RPBE at r2SCAN's lattice run on aluminum arsenide (AlAs), H at an interstitial site adjacent to H at an interstitial site (H(i)–H(i)), charge 0, nearly D2d symmetry, local vibrational mode: the highest of 3, mainly a stretch of H-H finished: vibrational wavenumber in the harmonic approximation using a cell with 64 sites and a single k point = 3851 1/cm
DFT (r2SCAN) run on N vacancy near the interface of a Si3N4 layer on the polar faces of Al0.25Ga0.75N, 1.4 Å into the amorphous Si3N4 from interface 2, the N face, (000-1), of Al0.25Ga0.75N against Si3N4, total charge +1, reaction: the N vacancy + H2 → 2 H on its cations (remark: one path at one site in one model; the bonds that change differ from those named; the reactants have a lower arrangement; not checked against measurements) finished: forward energy barrier = 0.69 eV, reaction energy (negative = exothermic) = -0.46 eV
DFT (r2SCAN) run on zinc-blende ZnS (space group F-43m), vacancy of Zn next to interstitial H, charge -1, C3v symmetry finished: H-S bond distance at the defect in the 64-site cell with one k-point = 1.360 Å, total spin moment m_spin = 0 μB
RPBE on rescaled rev-vdW-DF2 geometries run on single Rh_Si defect in the first atomic layer of Ni/Si-terminated NiSi(111), b < a < c setting, Rh relaxes off-site (remark: the same calculation in rev-vdW-DF2 missed its lab check on pure metals; a host atom moved far off its site) finished: formation energy of substitutional Rh on the Si site (referenced to the elemental solids) = 0.48 eV, energy change on moving the impurity to this site from an equivalent site 4.9 Å below the surface = -1.02 eV
HSE06 ΔSCF on r2SCAN+rVV10 geometries run on hydroxylated wurtzite ZnO(0001), with 5.6 bridging OH per nm², surface Zn atom (bonded to 3 O, and to N of the adsorbate; 1.0 Å below the adsorbate-free surface's top heavy atom) beside the adsorbed product of the step O-H* + Ta(NMe2)5 → O-Ta(NMe2)4* + HNMe2, coverage 0.92 per nm² (remark: its lab check passed, but had no case like this; the slab has an unscreened polarization field; the slab's own field lowers the top's lines by roughly 0.2 eV against the substrate's; the product may have lower forms) finished: Zn 2p3/2 binding energy shift relative to the substrate peak = 0.04 eV
DFT (r2SCAN) run on Ru2Al3 (space group I4/mmm), P bound to the Al vacancy, minimum-energy site among the crystallographically distinct Al positions (remark: not checked against measurements) finished: log₁₀ cv for 50% P trapping at 100 °C (cv in vacancies per host atom) = -81.8, log₁₀ cv for 50% P trapping at 400 °C (cv in vacancies per host atom) = -45.7, log₁₀ cv for 50% P trapping at 800 °C (cv in vacancies per host atom) = -29.0
r2SCAN+rVV10 run on amorphous MgAl2O4, one N2 molecule, at one cell's bottleneck, in a ring of 3 Al, 2 Mg and 5 O atoms, centred 1.63 Å from the nearest atom of the undisturbed glass, closest contact N to O 2.28 Å (remark: not checked against measurements; a learned potential made the glass; bonds of the glass change; a lower path may be missing) finished: permeation barrier (highest point on the lowest-barrier path through the glass, relative to the free gas) = 4.78 eV, ZPVE contribution to the permeation energy barrier = 0.07 eV
RPBE + harmonic transition-state theory on rescaled r2SCAN geometries and vibrations run on Mo3Al (space group Pm-3n), He diffusing interstitially (remark: not checked against measurements; most of the impurity would be trapped at vacancies, so a measured diffusivity would be lower) finished: log₁₀ D (D in m²/s) at 100 °C = -9.4, log₁₀ D (D in m²/s) at 400 °C = -8.2, log₁₀ D (D in m²/s) at 800 °C = -7.7, activation energy for diffusion from the Arrhenius slope at 400 °C = 0.19 eV, log₁₀[D₀/(m² s⁻¹)] at 400 °C = -6.7